First-principles data

Calculations on ordered Sn$_{0.5}$Ge$_{0.5}$GaP$_2$ (space group Fmm2) with WC yield a DOS within ~0.2 eV of E$_F$ of 0.258 states/eV per atom.
Calculations on Li$_3$MgRh$_4$Zn$_4$ (space group Cm) with PET-OMat-S (machine-learned potential) yield a polycrystalline shear modulus in the Voigt-Reuss-Hill approximation of 38.52 GPa, a Young's modulus (Voigt–Reuss–Hill average) of 102.2 GPa, a Hill-averaged Poisson ratio of 0.327, a polycrystalline P-wave velocity of 4.579 km s⁻¹, a transverse acoustic velocity v$_T$ in polycrystalline form of 2.320 km s⁻¹ and a Debye temperature from elastic wave velocities of 322.1 K.
With DFT (PBEsol), we obtain for RbInI$_4$O$_{12}$ (space group C2) (-0.5% equibiaxial strain in (001)) a cell volume per atom of 17 Å³/atom.
With DFT (r2SCAN), we obtain for Ga$_3$Al$_2$N$_4$P (space group R3m) (at a pressure of 3 GPa) a DOS within ~0.2 eV of E$_F$ of 0.065 states/eV per atom.
With DFT (r2SCAN), we obtain for Co3Bi (space group I4/mmm) an E$_f$ of 0.5 eV per atom.
Calculations on Ba2SeH2 (space group I4/mmm) with SCAN yield an electron band mass of 0.48 m0.
Calculations on CH$_3$N$_3$O$_2$Se (space group P$\bar{1}$) (+1.6% equibiaxial strain in (010)) with HSE06+D3 yield a calculated bandgap of 5.2 eV.
With hybrid DFT (HSE06), we obtain for Mg$_3$In$_2$O$_6$ (space group R3m) a C$_{13}$ of 82.38 GPa, a C$_{33}$ of 198.8 GPa, a C$_{44}$ of 57.18 GPa, a Hill-averaged Poisson ratio of 0.329, a polycrystalline P-wave velocity of 6.651 km s⁻¹ and a transverse acoustic velocity v$_T$ in polycrystalline form of 3.359 km s⁻¹.
Calculations on ordered Zr$_{0.75}$Hf$_{0.25}$O$_2$ (space group Pmm2) (+4.5% shear, axes [100] and [010]) with DFT (PBEsol) yield an average nearest-neighbour interatomic distance of 2.068 angstrom, a shortest Hf–X distance (X in the first shell) of 2.060 angstrom and a longest center-to-vertex distance in the Hf coordination polyhedron of 2.060 angstrom.
With PET-OMat-S (machine-learned potential), we obtain for tetragonal La2CoO4 (space group I4/mmm) a frequency of the lowest Γ-point optical mode (negative values denote imaginary frequencies) of 49.71 cm-1.
Calculations on MoRu (space group R-3m) with DFT (LDA) yield a cell volume per atom of 14 Å³/atom.
Calculations on Sc$_2$NbSb (space group P4/mmm) with PET-OMat-S (machine-learned potential) (remark: without LO-TO splitting) yield an ω$_{max}$(Γ) of 240 cm-1.
Calculations on Nb$_3$B$_2$ (space group P4/mbm) with DFT (LDA) yield a DOS within ~0.2 eV of E$_F$ of 0.270 states/eV per atom.
Calculations on Ca$_2$BiI (space group Imma) with MACE-MPA-0 (machine-learned potential) yield a cell volume per atom of 36 Å³/atom.
Calculations on K$_2$CdTiO$_4$ (space group I$\bar{4}$) with DFT (PBEsol) yield an E$_f$ of -2.1 eV per atom.
Calculations on Ti$_2$CuAl (space group Pmmm) (at a pressure of 16 GPa) with PET-MAD-S 1.6 (machine-learned potential) yield a cell volume per atom of 13 Å³/atom.
When unstrained TiPd2 (MoSi2 type, I4/mmm) is measured, a = 3.24, c = 8.48 Å. With DFT (r2SCAN), we obtain for TiPd$_2$ (space group I4/mmm) (+3% strain applied along the [100] axis) a c of 8.713 angstrom, a ρ$_{calc}$ of 9.477 g/cm3, an average nearest-neighbour interatomic distance of 2.670 angstrom, a shortest Pd–X distance (X in the first shell) of 2.670 angstrom, a longest center-to-vertex distance in the Pd coordination polyhedron of 3.346 angstrom and a mean transverse strain ε$_{trans}$ of -1.633 %.
Calculations on SrPb$_2$Se$_3$ (space group Immm) with DFT (PBEsol) yield an electron band mass of 0.20 m0.
With rVV10, we obtain for C$_8$H$_{12}$S$_4$ (space group P$\bar{1}$) a cell volume per atom of 11 Å³/atom.
Calculations on ZrAgZn (space group P$\bar{6}$2m) with DFT (LDA) yield an E$_f$ of -0.1 eV per atom.
With SevenNet-0 (machine-learned potential), we obtain for La$_6$GeAs$_2$ (space group Amm2) a cell volume per atom of 30 Å³/atom.
In experiments on InGaZnO4 (phase not stated), the electronic permittivity is 3.6. With DFT (PBEsol), we obtain for InGaZnO$_4$ (space group R3m) (remark: doubtful) an average electronic part of the relative permittivity of 4.598 and an isotropically averaged refractive index n(λ → ∞) of 2.144.
Calculations on alpha-BaCu$_2$Se$_2$ (+2.4% equibiaxial strain in (001)) with DFT (PBEsol) yield a directional harmonic mean hole mass ⟨1/m$_h$*⟩⁻¹ of 0.273 m0, an E$_{strained}$ − E$_{unstrained}$ of 8.115 meV/atom and a direction-averaged in-plane stress σ$_{ip}$ (positive for tension) of 2.492 GPa.
Calculations on laitakarite (Bi$_4$Se$_3$) (+2% equibiaxial strain in (10$\bar{1}$0)) with HSE06+D3(BJ) yield a calculated bandgap of 0.0 eV.
With TPSSh, we obtain for LiAg$_2$TlSe$_2$ (space group P$\bar{3}$m1) a cell volume per atom of 23 Å³/atom.
With DFT (r2SCAN), we obtain for BaCuZn$_2$ (space group Cmcm) a DOS within ~0.2 eV of E$_F$ of 0.458 states/eV per atom.
Calculations on Zn7CuO8 (space group P4/mmm) with MACE-MPA-0 (machine-learned potential) yield a polycrystalline shear modulus in the Voigt-Reuss-Hill approximation of 56.24 GPa, a Young's modulus (Voigt–Reuss–Hill average) of 152.8 GPa, a C$_{11}$ of 229.8 GPa, a C$_{12}$ of 157.2 GPa, a C$_{13}$ of 159.8 GPa and a C$_{33}$ of 212.3 GPa.
Calculations on Ag$_8$In (space group I4/mmm) with DFT (PBEsol) (remark: doubtful: the k-mesh, or the interpolation on it, may be too coarse) yield a DOS within ~0.2 eV of E$_F$ of 0.275 states/eV per atom.
Calculations on InGeBi (space group Pnma) (using the InSnBi cell parameters) with TM yield a DOS within ~0.4 eV of E$_F$ of 0.489 states/eV per atom.
Calculations on Al2BAs3 (space group Imm2) (+0.75% shear strain between [001] and [100]) with DFT (LDA) yield a calculated direct gap E$_g$,dir of 1.040 eV.
With PET-OMat-S (machine-learned potential), we obtain for AgHg$_2$GaTe$_4$ (space group I$\bar{4}$2m) ((001)-plane biaxial strain: -2.25%, cell clamped out of plane) an E$_{strained}$ − E$_{unstrained}$ of 8.821 meV/atom and a direction-averaged in-plane stress σ$_{ip}$ (positive for tension) of -1.951 GPa.
Calculations on V$_7$Ag (space group Im$\bar{3}$m) with BEEF-vdW yield a bulk modulus B$_0$ of 173 GPa.